- individual Ru adatom on Cu(111) in the presence of 0.25 ML of coadsorbed Cl: r2SCAN+rVV10 (remark: the adatom is metastable, as it's lower once it enters or rearranges the surface; the added element's arrangement is assumed) distance to the nearest Cl atom (at its lowest site) 2.30 Å, height above the clean surface's outermost atom (at its lowest site) 0.10 Å, Bader charge (at its lowest site) 0.50 e, magnitude of its Hirshfeld spin moment (at its lowest site) 1.96 μB
- alpha-quartz SiO2 [P3221], P on Si's site next to P on Si's site, net spin 1 μB at charge -1 and 0 μB at charge -2, in a metastable form at charge -1: DD-r2SCAN (remark: one charge is never the lowest (negative U)) transition level above valence band (-1/-2) 7.41 eV, transition level below conduction band (-1/-2) 3.17 eV
- Ta(CH3)3(NH)Cl2 adsorbed on N-terminated ε-TaN(10-11): rev-vdW-DF2 (remark: this method missed its lab check; some starts fell apart, so it may be short-lived) formation energy (against Ta(s), CH4(g), HCl(g), NH3(g) and H2(g)) -3.07 eV
- Se vacancy with added 2 H near the interface of amorphous Al2O3 on monolayer WSe2, located in the single layer of WSe2, 1.6 Å off interface #1: r2SCAN+rVV10 (remark: one site in one model; this method missed its lab check) O-H bond length (charge state +1) 0.998 Å, harmonic O-H stretch wavenumber (charge state +1) 3084 cm-1, anharmonic O-H stretch wavenumber (charge state +1) 2717 cm-1, harmonic O-D stretch wavenumber (charge state +1) 2245 cm-1, anharmonic O-D stretch wavenumber (charge state +1) 2055 cm-1
- hafnon (hafnium(IV) silicate), cobalt-on-hafnium substitution, charge -1, S = 2, approximately C2v symmetry: DFT-HSE06 net spin on all the Co atoms 3.27 electrons, net spin on all the Hf atoms 0.00 electrons, net spin on all the O atoms 0.70 electrons, net spin on all the Si atoms 0.02 electrons
- decomposition of MoO2Br2* to MoO2Br* + Br* over silicon-terminated Mo3Si(110) with preadsorbed oxygen (11.8 atoms/nm²), cell cross-section 1.35 nm^2: r2SCAN+rVV10//rev-vdW-DF2 (remark: the same calculation in rev-vdW-DF2 missed its lab check on clean surfaces' barriers; the layer has a lower arrangement that the search missed; the saddle has no imaginary mode on a rigid slab; the surface itself rearranges; the layer rearranges into a higher form than its reference, and a lower one may exist; any barrier to entering the layer is left out) energy of the transition state relative to the gas-phase reactant -2.43 eV
- cubic Y2O3 [Ia-3], Ge on Y's site next to a vacancy of O, charge +3, on the Y site with 6 O at 2.25 to 2.33 Å, atom: Ge with 4 O at 1.79 to 1.84 Å, part of the defect: PBEsol ΔSCF on r2SCAN geometries (remark: such values missed their lab check) core-level Ge 2p binding-energy shift (relative to Ge on Y's site at charge +1) 0.48 eV
- gas-phase dissociative electron attachment e⁻ + Cr(C2Me2)(CO)4 → Cr(C2Me2)(CO)3⁻ + CO, C2Me2: 2-butyne: B2GP-PLYP-D3(BJ)//ωB97X-D3(BJ) (remark: not checked against measurements; the double hybrid and the other functionals disagree; spin-contaminated) thermochemical threshold energy at 0 K 0.63 eV
- (111)-oriented germanium in which every top surface atom carries one H atom, etch step (*Ge)SiH(OH)2 → *GeH + Si(OH)2(g) (Si(OH)2 leaving), supercell cross-section 1.25 nm²: r2SCAN+rVV10 (remark: this method missed its lab check on barriers; the group first parts from its back bond) activation barrier 2.27 eV, reverse barrier (from an intermediate) 0.62 eV
- N2H4 adsorbate on Ru(10-15) predosed with 1.2 dmbd per square nanometre, 1.69 nm² cell, dmbd: 2,3-dimethylbutadiene: rev-vdW-DF2 (remark: this method missed its lab check on clean surfaces; the clean surface's cell may differ in width) change in adsorption energy from the clean surface (positive if weaker) 0.17 eV
- hydrogen-passivated Si0.5Ge0.5(100)-2×1 surface with a single H bonded to every dimer atom, etch step Cl2(g) → Cl (on a further Si) + Cl (on the site's neighbour Si), with the surface's Si-Si parted, and Si-H formed (the first reaction of Cl2 near the Si-Si back bond of (*GeH)(*Si)2SiH), near the site: one Si that starts bonded to Si at 2.35, Ge at 2.38, Ge at 2.40 and Ge at 2.41 Å, 1.22 nm² cell: r2SCAN+rVV10 (remark: this method missed its lab check on barriers; another bond may react more easily; one random arrangement of the alloy; the path was followed in a higher electronic state) activation barrier (from the adsorbed state) 0.19 eV, transition-state energy (relative to the separated reactants) -0.11 eV, reverse barrier (from an intermediate) 1.73 eV, overall barrier (largest rise from any state to a later one) 0.19 eV
- titanium aluminum nitride (Ti2AlN) [P63/mmc], boron interstitial, B2H6 and H2 partial pressures of 1 bar each, compound formation neglected: r2SCAN+rVV10 on rescaled r2SCAN geometries (remark: not checked against measurements) log10 of the solubility in B atoms per host atom (100 °C) -3.0
- non-crystalline Si3N4 functionalized with NH2 at 4.3 groups/nm² and NH at 4.3 groups/nm², Si atom (in a molecule with no bond to the surface; bonded to N and 3 C; one of 2 alike) of intact adsorbed SiMe3(NHSiMe3), areal coverage of 0.86 per square nanometer: PBEsol ΔSCF on r2SCAN+rVV10 geometries (remark: not checked against measurements; one small patch, and a learned potential made the glass; the surface is metastable, as it has a lower form) core-level Si 2p3/2 binding-energy shift (relative to Si bonded to N and 3 C in gaseous SiMe3(NHSiMe3)) -1.52 eV
- aqueous reaction Si(CH3)3(OSi(OH)3) + H3PO4 → Si(OH)(CH3)3 + Si(OH)3(OP(O)(OH)2), 1 mol dm⁻³ in pure water, undissociated forms, no explicit solvent: PBE0-D3(BJ)/SMD//B3LYP-D4 (remark: checked against only a few measurements) Gibbs energy of reaction at 25 °C 13.3 kJ/mol
- Sc2O3 (amorphous), one triplet O2 molecule, solute at rest in its lowest-energy site in one amorphous cell, centred 1.01 Å from the nearest atom of the solute-free host, minimum solute–host separation r(O–Sc) = 2.21 Å: r2SCAN+rVV10 (remark: a learned potential made the glass; bonds of the glass change; the search can miss sites where the gas takes an electron or reacts; the gas is partly an ion, which semilocal DFT favours; some of the gas's spin passes to the glass) harmonic wavenumber of the guest with the glass held still (highest mode) 1110 cm-1, harmonic wavenumber of the guest with the glass held still (2nd highest mode) 380 cm-1, harmonic wavenumber of the guest with the glass held still (3rd highest mode) 340 cm-1, harmonic wavenumber of the guest with the glass held still (4th highest mode) 310 cm-1, harmonic wavenumber of the guest with the glass held still (5th highest mode) 290 cm-1, harmonic wavenumber of the guest with the glass held still (6th highest mode) 220 cm-1
- anatase (titanium(IV) oxide), yttrium-on-titanium substitution neighboring an yttrium-on-titanium substitution, charge -1, spin 1/2, about C1 symmetry, nucleus: Ti with 6 O at 1.84 to 2.05 Å, 2.05 Å from the atom with the most spin: DFT-HSE06 principal ⁴⁷Ti hyperfine value (smallest in size) 3.12 MHz, principal ⁴⁷Ti hyperfine value (middle in size) 3.58 MHz, principal ⁴⁷Ti hyperfine value (largest in size) 3.88 MHz, core-polarization part of the isotropic ⁴⁷Ti hyperfine coupling -1.36 MHz
- As-terminated In0.5Ga0.5As(001) capped with Al2O3, As dangling bond (backed by one Al, one Ga and one In) with added F (charge -1; spin moment 1 μB; 0.3 Å into the In0.5Ga0.5As from the interface; nearest its centre are Al at 1.5 Å, F at 1.6 Å and As at 1.6 Å) in a stack: PBEsol on HSE06 geometries (remark: atoms' shifts narrowly missed their lab check; one small model of the interface; the alloy is an ordered stand-in; the passivant doesn't stay bonded at the defect; the defect has rebonded away from its first site) initial-state Al 2p binding-energy shift caused by the defect (one atom 3.3 Å from the defect's centre) -0.13 eV, initial-state In 3d binding-energy shift caused by the defect (one atom 3.4 Å from the defect's centre) -0.33 eV, initial-state O 1s binding-energy shift caused by the defect (one atom 4.0 Å from the defect's centre) -0.47 eV, initial-state O 1s binding-energy shift caused by the defect (one atom 4.1 Å from the defect's centre) -0.25 eV, initial-state Al 2p binding-energy shift caused by the defect (mean over 2 atoms 4.2 Å from the defect's centre) -0.45 eV, initial-state O 1s binding-energy shift caused by the defect (one atom 4.2 Å from the defect's centre) -0.26 eV
- amorphous Ga-Zn oxide (Ga:Zn = 2:1), O atom (bonded to 3 Ga at 1.86 to 1.95 Å) (the lower in coupling of 2 such), defect-free, quenched sample 5: HSE06 on r2SCAN geometries (remark: such values missed their lab check; a learned potential made the glass) quadrupole coupling C_Q of ¹⁷O 5.08 MHz
- HfZrO4 (hafnium zirconate) [Pc], yttrium-on-hafnium substitution neighboring a tungsten-on-hafnium substitution, polar orthorhombic phase, Hf and Zr in alternate (001) planes, charge 0, spin 1/2, about C1 symmetry, nucleus: Y with 7 O at 2.15 to 2.36 Å, part of the defect, 3.8 Å from the atom with the most spin: DD-PBE0 on HSE06 geometries (remark: hardly checked against measurements for such a metal; the isotropic part lacks core polarization) isotropic ⁸⁹Y hyperfine coupling a -0.03 MHz, axial ⁸⁹Y hyperfine coupling b (A∥ = a + 2b) -0.06 MHz
- SiI2N(C(CH3)(NCH3))(CH3)* → Me-amd* + SiI2* over NiSi(010), Ni/Si termination, axes b < a < c, Me-amd: N,N'-dimethylacetamidinate: RPBE//rev-vdW-DF2 (remark: not checked against measurements) reaction energy (each species adsorbed separately) -1.18 eV
- the reaction Ir(MeCp)(chd)* → Ir(cyclo[CH2CHCHCHCHCH])(MeCp)* + H* on Ir(211) precovered with 5.5 H per nm², 1.82 nm² cell, chd: 1,3-cyclohexadiene: r2SCAN+rVV10//rev-vdW-DF2 (remark: the same calculation in rev-vdW-DF2 missed its lab check on clean surfaces' barriers) energy of the transition state relative to the gas-phase reactant -3.73 eV
- Ti2AlC [P63/mmc], Zr migration by the vacancy mechanism, on Al's site, paired with a vacancy of Al: DFT-r2SCAN (remark: this method missed its lab check; an upper bound; diffusion in real samples may be far faster) activation energy of diffusion with equilibrium vacancies (against bulk Al) 3.92 eV
- CoSi2 (cobalt disilicide) [Fm-3m], isolated 1.13 nm thick (110) slab, slab of 6 atomic layers, ordered Cl adlayer (5 atoms/nm²) on the top surface, 300 K, transport along [001]: PBEsol on rescaled r2SCAN geometries (remark: not checked against measurements) ballistic conductance per width (Fermi level shifted by -0.2 eV) 5.37 G₀/nm, ballistic conductance per width (Fermi level shifted by -0.1 eV) 5.43 G₀/nm, ballistic conductance per width (Fermi level shifted by +0.1 eV) 4.85 G₀/nm, ballistic conductance per width (Fermi level shifted by +0.2 eV) 5.44 G₀/nm
- silyl-transfer reaction Ta(CH3O)5 + SiH4 → Ta(CH3O)4(SiH3) + CH3OH in the gas phase: ωB97X-D3(BJ) Ta-Si distance (new bond in the first product) 2.63 Å, Ta-Si Mayer bond order (new bond in the first product) 0.97, Hirshfeld charge on the Ta in the first product 0.72 e, H-O distance (new bond in the second product) 0.96 Å, H-O Mayer bond order (new bond in the second product) 0.98
- a-In2O3, O atom (bonded to 3 In at 2.09 to 2.21 Å), non-defective cell, melt-quench realization 5: HSE06 on r2SCAN geometries (remark: such values missed their lab check; a learned potential made the glass) quadrupole coupling C_Q of ¹⁷O 3.69 MHz
- a Si dangling bond (backed by one Ge, one O and one Si) with added SH near the interface of HfO2/SiO2 on Si0.5Ge0.5(001) strained to Si, 0.6 Å into the Si0.5Ge0.5 from interface 1, the upper (001) face of Si0.5Ge0.5 against SiO2: HISS (remark: one site in one model; shallow levels aren't counted; a lower structure may be missing) stable charge across the gap of Si0.5Ge0.5 0.00 e
- decomposition of surface-bound MoBr4 to surface-bound MoBr3 and Br on Mo(110) with 3.6 coadsorbed C2H5 per nm², cell cross-section 1.12 nm^2: optB88-vdW//rev-vdW-DF2 (remark: the same calculation in rev-vdW-DF2 missed its lab check on clean surfaces' barriers; the saddle has no imaginary mode on a rigid slab; the clean surface's value is doubtful; an earlier saddle may be higher; further bonds break past the saddle) energy of the transition state less that on the clean surface, both relative to the gas 1.55 eV
- MgAl2O4 spinel [Fd-3m], Mn on Mg's site: DD-RSH-CAM (remark: this charge state isn't settled) distance from the Mn atom to its nearest neighbour, O (charge +5) 1.69 Å, displacement of the Mn atom from the lattice site (charge +5) 0.01 Å, distance from the Mn atom to its nearest neighbour, O (charge +2) 1.76 Å, displacement of the Mn atom from the lattice site (charge +2) 0.02 Å, distance from the Mn atom to its nearest neighbour, O (charge +1) 1.88 Å, displacement of the Mn atom from the lattice site (charge +1) 0.02 Å
- encounter complex in the gas-phase protolytic reaction of GeH(OH)3 with H2O yielding Ge(OH)4 and H2, multiplicity = 1: PW6B95-D3(BJ)//ωB97X-D3(BJ) (remark: not checked against measurements) enthalpy at 298 K relative to the separated reactants -29.7 kJ/mol
- HfO2 (hafnium(IV) oxide) [Pca21], silicon-on-hafnium substitution neighboring a silicon-on-hafnium substitution, charge +1, spin 1/2, about C1 symmetry, nucleus: O with 1 Si at 1.81 Å and 2 Hf at 2.32 to 2.65 Å, with the most spin: r2SCAN on HSE06 geometries (remark: a lower, rearranged state exists; the electron may be partly the host's own) quadrupole coupling eQVzz/h of ¹⁷O -9.20 MHz, net spin on the atom (in its Voronoi cell) 0.663 electrons
- aqueous conversion of [Ce(CHO2)(H2O)7]²⁺ (dodecahedral, doublet, ligand bound by 1 carboxyl O) to [Ce(CHO2)(H2O)7]²⁺ (capped square antiprismatic, doublet, ligand bound by 2 carboxyl O), ligand, in any protonation state: formate: ωB97M-V/SMD//B3LYP-D4 with no outer waters (remark: not checked against measurements) standard Gibbs energy change at 25 °C 0.2 kJ/mol
- silyl-transfer reaction VCl4 + Si2H6 → V(SiH3)Cl3 + SiH3Cl in the gas phase: ωB97M-V on a saddle from the learned potential OrbMol-v2 (remark: not checked against measurements; DFT didn't confirm this saddle) transition-state electronic energy relative to the separated reactants (doublet path) 129.1 kJ/mol